Calculated properties

| compound | system | method | remark | result |
|---|---|---|---|---|
| boron-doped amorphous silica (4 B per 15 Si, Si30B8O72 supercell) | reaction B-O + HCl → B-Cl + H-O of one molecule with one B-O bond, at one 1.37 Å bond picked as typical, with the attacked B bonded to 3 O, and the leaving O to 1 B and 1 Si at an angle of 131° to the bond | r2SCAN on r2SCAN+rVV10 geometries | barely checked against measurements; the glass is a bond-switching model; probably about 0.2 eV too low, to judge by coupled cluster on molecules; the highest of 2 saddles | transition-state energy (relative to the free gas and the empty glass) 1.10 eV; activation barrier (from the molecule's lowest state beside the bond) 1.04 eV |
| GeSe2 (amorphous) | reaction Se-Se + CH3OH → Se-OCH3 + H-Se of one molecule with one Se-Se bond, mean over 3 typical bonds | r2SCAN on r2SCAN+rVV10 geometries | barely checked against measurements; a learned potential made the glass; probably about 0.2 eV too low, to judge by coupled cluster on molecules; at some sites it includes a lasting rearrangement of the glass | transition-state energy (relative to the free gas and the empty glass) 2.34 eV |
| hydrogenated amorphous silicon, with 10% H (modelled as H12Si108) | reaction Si-Si + HCl → Si-Cl + H-Si of one molecule with one Si-Si bond, at one 2.41 Å bond picked as typical, with the attacked Si bonded to 4 Si, and the leaving Si to 4 Si at angles of 90°, 107° and 118° to the bond | r2SCAN+rVV10 | barely checked against measurements; a learned potential made the glass; other bonds change too; some cells of the glass have a lower form; probably about 0.2 eV too low, to judge by coupled cluster on molecules; the highest of 2 saddles | transition-state energy (relative to the free gas and the empty glass) 0.53 eV |
| bare θ-TaN(0001), ending in Ta | etch step SF6(g) → 3 F (each on 1 Ta) + SF3 (near the surface, with no covalent bond to it), where the SF3 is held as a cation (SF6 breaking its S-F bond), 0.89 nm² cell | r2SCAN+rVV10 | not checked against measurements; its electronic state is in doubt; the surface is metastable, as it has a lower form | transition-state energy (relative to the separated reactants) -0.12 eV |
| amorphous InGaZnO4 | reaction Ga-O + CH3OH → Ga-OCH3 + H-O of one molecule with one Ga-O bond, lowest found in a search over such bonds | r2SCAN on r2SCAN+rVV10 geometries | barely checked against measurements; a learned potential made the glass; probably about 0.2 eV too low, to judge by coupled cluster on molecules; the search is unsure in glasses with a metal; the molecule may have easier ways to react | transition-state energy (relative to the free gas and the empty glass) 1.12 eV |
| La2Si2O7 (amorphous) | reaction La-O + CH3OH → La-OCH3 + H-O of one molecule with one La-O bond, at one 2.74 Å bond picked as typical, with the attacked La bonded to 7 O, and the leaving O to 4 La at angles of 94°, 105° and 133° to the bond | r2SCAN on r2SCAN+rVV10 geometries | barely checked against measurements; a learned potential made the glass; other bonds change too; probably about 0.2 eV too low, to judge by coupled cluster on molecules; the search is unsure in glasses with a metal | transition-state energy (relative to the free gas and the empty glass) 2.13 eV; activation barrier (from the molecule's lowest state beside the bond) 0.21 eV |
| a-SiC:H with 42 at.% H (modeled as Si40C44H60) | reaction Si-C + H2S → Si-SH + H-C of one molecule with one Si-C bond, at one 1.89 Å bond picked for a low product, with the attacked Si bonded to 4 C, and the leaving C to 1 H and 3 Si at angles of 84°, 113° and 116° to the bond | r2SCAN on r2SCAN+rVV10 geometries | barely checked against measurements; the glass is a bond-switching model; probably about 0.2 eV too low, to judge by coupled cluster on molecules; the highest of 2 saddles | transition-state energy (relative to the free gas and the empty glass) 2.28 eV; activation barrier (from the molecule's lowest state beside the bond) 1.76 eV |
| amorphous silicon oxycarbide with 9% C and no H (modelled as Si42C10O64) | reaction Si-C + CH3OH → Si-OCH3 + H-C of one molecule with one Si-C bond, lowest found in a search over such bonds | rev-vdW-DF2 on r2SCAN+rVV10 geometries | barely checked against measurements; the glass is a bond-switching model; probably about 0.2 eV too low, to judge by coupled cluster on molecules | transition-state energy (relative to the free gas and the empty glass) 0.30 eV |
| As2Se3 (amorphous) | reaction As-Se + NH3 → As-NH2 + H-Se of one molecule with one As-Se bond, at one 2.41 Å bond picked as typical, with the attacked As bonded to 3 Se, and the leaving Se to 2 As at an angle of 94° to the bond | r2SCAN on r2SCAN+rVV10 geometries | barely checked against measurements; a learned potential made the glass; probably about 0.2 eV too low, to judge by coupled cluster on molecules; a higher saddle may lie on the way | transition-state energy (relative to the free gas and the empty glass) 1.67 eV |
| amorphous WO3 | reaction W-O + H2S → W-SH + H-O of one molecule with one W-O bond, at one 1.7 Å bond picked for a low transition state, with the attacked W bonded to 4 O, and the leaving O to 1 W | r2SCAN+rVV10 | barely checked against measurements; a learned potential made the glass; other bonds change too; its cells are open ones, with large voids; probably about 0.2 eV too low, to judge by coupled cluster on molecules; the search is unsure in glasses with a metal; the attacked bond doesn't fully break | transition-state energy (relative to the free gas and the empty glass) -0.28 eV |
| amorphous TiSi2O6 | reaction Si-O + NH3 → Si-NH2 + H-O of one molecule with one Si-O bond, at one 1.64 Å bond picked for a low transition state, with the attacked Si bonded to 4 O, and the leaving O to 1 Si and 1 Ti at an angle of 140° to the bond | PBE0-D3(BJ) on r2SCAN+rVV10 geometries | barely checked against measurements; a learned potential made the glass; probably about 0.2 eV too low, to judge by coupled cluster on molecules; the search is unsure in glasses with a metal | transition-state energy (relative to the free gas and the empty glass) -0.18 eV |
| CaMgSi2O6 (amorphous) | reaction Mg-O + NH3 → Mg-NH2 + H-O of one molecule with one Mg-O bond, at one 1.96 Å bond picked as typical, with the attacked Mg bonded to 4 O, and the leaving O to 1 Si, 1 Mg and 1 Ca at angles of 104° and 127° to the bond | rev-vdW-DF2 on r2SCAN+rVV10 geometries | barely checked against measurements; a learned potential made the glass; other bonds change too; probably about 0.2 eV too low, to judge by coupled cluster on molecules; the search is unsure in glasses with a metal; the attacked bond doesn't fully break | transition-state energy (relative to the free gas and the empty glass) 1.86 eV |
| a-SiOCN (11 at.% H, Si40O40N18C10H14 supercell) | reaction Si-C + H2S → Si-SH + H-C of one molecule with one Si-C bond, at one 1.88 Å bond picked as typical, with the attacked Si bonded to 2 O, 1 N and 1 C, and the leaving C to 4 Si at angles of 105°, 111° and 122° to the bond | PBE0-D3(BJ) on r2SCAN+rVV10 geometries | barely checked against measurements; the glass is a bond-switching model; probably about 0.2 eV too low, to judge by coupled cluster on molecules | transition-state energy (relative to the free gas and the empty glass) 2.29 eV; activation barrier (from the molecule's lowest state beside the bond) 2.75 eV |
| silicon-rich hydrogenated amorphous silicon nitride (SiN:H) with 13% H (modelled as Si52N56H16) | reaction Si-N + HCl → Si-Cl + H-N of one molecule with one Si-N bond, at one 1.71 Å bond picked as typical, with the attacked Si bonded to 4 N, and the leaving N to 3 Si at angles of 105° and 117° to the bond | PBE0-D3(BJ) on r2SCAN+rVV10 geometries | barely checked against measurements; the glass is a bond-switching model; probably about 0.2 eV too low, to judge by coupled cluster on molecules; the attacked bond doesn't fully break | transition-state energy (relative to the free gas and the empty glass) 2.04 eV; activation barrier (from the molecule's lowest state beside the bond) 2.25 eV |
| amorphous Nb2O5 | reaction Nb-O + NH3 → Nb-NH2 + H-O of one molecule with one Nb-O bond, at one 1.86 Å bond picked for a low product, with the attacked Nb bonded to 5 O, and the leaving O to 2 Nb at an angle of 110° to the bond | r2SCAN+rVV10 | barely checked against measurements; a learned potential made the glass; other bonds change too; probably about 0.2 eV too low, to judge by coupled cluster on molecules; the search is unsure in glasses with a metal; the attacked bond doesn't fully break; counted from a lower form of the glass | transition-state energy (relative to the free gas and the empty glass) 0.15 eV |
| porous organosilicate glass (SiCOH) with two methyl groups to three Si (modelled as Si27C18O45H54) | reaction Si-O + H2S → Si-SH + H-O of one molecule with one Si-O bond, at one 1.62 Å bond picked as typical, with the attacked Si bonded to 3 O and 1 C, and the leaving O to 2 Si at an angle of 141° to the bond | r2SCAN+rVV10 | barely checked against measurements; the glass is a bond-switching model; probably about 0.2 eV too low, to judge by coupled cluster on molecules | transition-state energy (relative to the free gas and the empty glass) 1.73 eV; activation barrier (from the molecule's lowest state beside the bond) 2.02 eV |
| MgSiO3 (amorphous) | reaction Mg-O + NH3 → Mg-NH2 + H-O of one molecule with one Mg-O bond, mean over 3 typical bonds | r2SCAN on r2SCAN+rVV10 geometries | barely checked against measurements; a learned potential made the glass; probably about 0.2 eV too low, to judge by coupled cluster on molecules; the search is unsure in glasses with a metal; at some sites the attacked bond doesn't fully break; at some sites a higher saddle may lie on the way | transition-state energy (relative to the free gas and the empty glass) 2.43 eV |
| Si2N2O (amorphous) | reaction Si-O + CH3OH → Si-OCH3 + H-O of one molecule with one Si-O bond, at one 1.64 Å bond picked as typical, with the attacked Si bonded to 1 O and 3 N, and the leaving O to 2 Si at an angle of 128° to the bond | rev-vdW-DF2 on r2SCAN+rVV10 geometries | barely checked against measurements; a learned potential made the glass; probably about 0.2 eV too low, to judge by coupled cluster on molecules; the attacked bond doesn't fully break | transition-state energy (relative to the free gas and the empty glass) 3.34 eV |
| α-cristobalite SiO2(101) with 4.9 single silanols per nm² | reaction Zn-O-H* + SiH(NMe2)3 → Zn-O-SiH(NMe2)2* + HNMe2 (next cycle's ligand exchange; following O-H* + ZnMe2 → O-ZnMe* + CH4 and then O-ZnMe* + H2O → O-Zn(OH)* + CH4; the grafted Zn is bonded to one O and one OH of the surface), 1.63 nm² cell | HSE06-D3(BJ)//r2SCAN+rVV10 with a ωB97M-V cluster correction | r2SCAN+rVV10 missed its lab check on barriers; a higher saddle may lie on the way; the barrier may be largely the molecule's release from another site; the reference surface relaxed to a lower form | transition-state energy (relative to the separated reactants) -0.73 eV |
| amorphous organosilicate dielectric (SiCOH) containing one -CH3 group per silicon atom (simulated as Si22C22O33H66) | reaction Si-O + H2S → Si-SH + H-O of one molecule with one Si-O bond, at one 1.64 Å bond picked for a low transition state, with the attacked Si bonded to 3 O and 1 C, and the leaving O to 2 Si at an angle of 127° to the bond | r2SCAN+rVV10 | barely checked against measurements; the glass is a bond-switching model; probably about 0.2 eV too low, to judge by coupled cluster on molecules | transition-state energy (relative to the free gas and the empty glass) 1.32 eV; activation barrier (from the molecule's lowest state beside the bond) 1.75 eV |